Computed values

When an interstitial W atom in O₆Pb₂TiZr in R3m is calculated with DFT-r2SCAN (remark: this charge state isn't settled), the distance from the W atom to its nearest neighbour, O (charge +4) is 1.87 Å and the distance from the W atom to its nearest neighbour, O (charge +3) is 1.87 Å. We ran DD-RSH-CAM on W on Ga's site in β-Ga2O3 in C2/m (on the 4i site with 6 O neighbours at a mean 2.00 Å) and found that its distance from the W atom to its nearest neighbour, O (charge 0) is 2.07 Å and its displacement of the W atom from the lattice site (charge 0) is 0.04 Å. We ran DFT-r2SCAN on an interstitial W atom in O₂Zr in Pca2₁ (remark: this charge state isn't settled) and found that its distance from the W atom to its nearest neighbour, O (charge +6) is 1.86 Å, its distance from the W atom to its nearest neighbour, O (charge +5) is 1.86 Å, its distance from the W atom to its nearest neighbour, O (charge +4) is 1.93 Å, its distance from the W atom to its nearest neighbour, O (charge +2) is 2.05 Å, its distance from the W atom to its nearest neighbour, O (charge +1) is 2.08 Å and its distance from the W atom to its nearest neighbour, O (charge 0) is 2.08 Å. When interstitial W in HfZrO4 in P-1 (an ordered alloy) is calculated with DFT-r2SCAN, the distance from the W atom to its nearest neighbour, O (charge +6) is 1.88 Å, the distance from the W atom to its nearest neighbour, O (charge +5) is 1.91 Å, the distance from the W atom to its nearest neighbour, O (charge +3) is 2.04 Å, the distance from the W atom to its nearest neighbour, O (charge +2) is 2.06 Å, the distance from the W atom to its nearest neighbour, O (charge +1) is 2.10 Å and the distance from the W atom to its nearest neighbour, O (charge 0) is 2.11 Å. When an interstitial W atom in GaInO₄Zn in R3m is calculated with DFT-HSE06 (remark: the guest may have taken a host atom's site; this charge state isn't settled), the distance from the W atom to its nearest neighbour, O (charge +6) is 1.79 Å, the distance from the W atom to its nearest neighbour, O (charge +5) is 1.80 Å and the distance from the W atom to its nearest neighbour, O (charge +4) is 1.84 Å. When a W substitutional on Y in C-type O₃Y₂ (Wyckoff 8a site, 6-fold coordinated by O, mean neighbour distance 2.28 Å) is calculated with DD-RSH-CAM, the distance from the W atom to its nearest neighbour, O (charge +3) is 1.93 Å, the displacement of the W atom from the lattice site (charge +3) is 0.00 Å, the distance from the W atom to its nearest neighbour, O (charge +2) is 2.00 Å, the displacement of the W atom from the lattice site (charge +2) is 0.00 Å, the distance from the W atom to its nearest neighbour, O (charge +1) is 2.06 Å and the displacement of the W atom from the lattice site (charge +1) is 0.00 Å. We ran DFT-HSE06 on an interstitial W atom in cassiterite (O₂Sn) (remark: this charge state isn't settled) and found that its distance from the W atom to its nearest neighbour, O (charge +4) is 1.85 Å and its distance from the W atom to its nearest neighbour, O (charge +3) is 1.92 Å. We ran DD-RSH-CAM on an interstitial W atom in ferroelectric orthorhombic HfO₂ and found that its distance from the W atom to its nearest neighbour, O (charge 0) is 2.09 Å. When an interstitial W atom in hexagonal La₂O₃ in P3̄m1 is calculated with DFT-HSE06, the distance from the W atom to its nearest neighbour, O (charge +6) is 1.92 Å, the distance from the W atom to its nearest neighbour, O (charge +4) is 2.08 Å, the distance from the W atom to its nearest neighbour, O (charge +2) is 2.21 Å, the distance from the W atom to its nearest neighbour, O (charge +1) is 2.23 Å and the distance from the W atom to its nearest neighbour, O (charge 0) is 2.26 Å. We ran DFT-HSE06 on an interstitial W atom in ferroelectric LiO₃Ta and found that its distance from the W atom to its nearest neighbour, O (charge +1) is 2.10 Å and its distance from the W atom to its nearest neighbour, O (charge 0) is 2.14 Å. When an interstitial W atom in O₄SiZr in I4₁/amd is calculated with DD-RSH-CAM, the distance from the W atom to its nearest neighbour, O (charge +6) is 1.73 Å, the distance from the W atom to its nearest neighbour, O (charge +5) is 1.74 Å, the distance from the W atom to its nearest neighbour, O (charge +3) is 2.02 Å, the distance from the W atom to its nearest neighbour, O (charge +2) is 2.06 Å, the distance from the W atom to its nearest neighbour, O (charge +1) is 2.12 Å and the distance from the W atom to its nearest neighbour, O (charge 0) is 2.12 Å. When an interstitial W atom in anatase (O₂Ti) is calculated with DD-RSH-CAM (remark: this charge state isn't settled), the distance from the W atom to its nearest neighbour, O (charge +6) is 1.76 Å, the distance from the W atom to its nearest neighbour, O (charge +4) is 1.90 Å, the distance from the W atom to its nearest neighbour, O (charge +3) is 1.91 Å and the distance from the W atom to its nearest neighbour, O (charge +2) is 1.94 Å. We ran DFT-r2SCAN on an interstitial W atom in Dy₂O₃ in Ia3̄ and found that its distance from the W atom to its nearest neighbour, O (charge +6) is 1.93 Å, its distance from the W atom to its nearest neighbour, O (charge +5) is 1.93 Å, its distance from the W atom to its nearest neighbour, O (charge +3) is 2.13 Å, its distance from the W atom to its nearest neighbour, O (charge +2) is 2.17 Å, its distance from the W atom to its nearest neighbour, O (charge +1) is 2.23 Å and its distance from the W atom to its nearest neighbour, O (charge 0) is 2.28 Å. When W on Nb's site in B-Nb2O5 in C2/c is calculated with DFT-r2SCAN (remark: this charge state isn't settled), the distance from the W atom to its nearest neighbour, O (charge 0) is 1.75 Å and the displacement of the W atom from the lattice site (charge 0) is 0.08 Å. We ran DFT-HSE06 on a W substitutional on Si in sinoite (N₂OSi₂) and found that its distance from the W atom to its nearest neighbour, O (charge +2) is 1.79 Å, its displacement of the W atom from the lattice site (charge +2) is 0.06 Å, its distance from the W atom to its nearest neighbour, O (charge +1) is 1.82 Å, its displacement of the W atom from the lattice site (charge +1) is 0.13 Å, its distance from the W atom to its nearest neighbour, O (charge 0) is 1.85 Å and its displacement of the W atom from the lattice site (charge 0) is 0.24 Å. We ran DD-RSH-CAM on an interstitial W atom in rhombohedral FOY in R3̄m (remark: this charge state isn't settled) and found that its distance from the W atom to its nearest neighbour, O (charge 0) is 2.25 Å. We ran DFT-r2SCAN on W on Ce's site in ceria (CeO2) in Fm-3m (remark: this charge state isn't settled) and found that its distance from the W atom to its nearest neighbour, O (charge +3) is 1.84 Å and its displacement of the W atom from the lattice site (charge +3) is 0.15 Å. We ran DD-RSH-CAM on W on Al's site in YAG (Y3Al5O12) in Ia-3d (on the 16a site with 6 O neighbours at a mean 1.92 Å) and found that its distance from the W atom to its nearest neighbour, O (charge 0) is 2.09 Å, its displacement of the W atom from the lattice site (charge 0) is 0.00 Å, its distance from the W atom to its nearest neighbour, O (charge -1) is 2.09 Å, its displacement of the W atom from the lattice site (charge -1) is 0.12 Å, its distance from the W atom to its nearest neighbour, O (charge -2) is 2.09 Å and its displacement of the W atom from the lattice site (charge -2) is 0.30 Å. When a W substitutional on Al in corundum (Al₂O₃) is calculated with DFT-HSE06 (remark: this charge state isn't settled), the distance from the W atom to its nearest neighbour, O (charge 0) is 2.04 Å, the displacement of the W atom from the lattice site (charge 0) is 0.01 Å, the distance from the W atom to its nearest neighbour, O (charge -1) is 2.10 Å, the displacement of the W atom from the lattice site (charge -1) is 0.16 Å, the distance from the W atom to its nearest neighbour, O (charge -2) is 2.09 Å and the displacement of the W atom from the lattice site (charge -2) is 0.11 Å.